Simulation summary

| Formula | Symmetry | System | Theory | Remark | Highest optical phonon frequency at Γ [cm-1] |
|---|---|---|---|---|---|
| Cd1 Hg1 Te3 Zn1 | #156 | (0001) biaxial strain, ε = -3.6% | DFT-r2SCAN | without LO-TO splitting | 184 |
| Al1 Ga1 O3 | #155 | at p = 5 GPa | PET-OMAD-S (machine-learned potential) | without LO-TO splitting | 716 |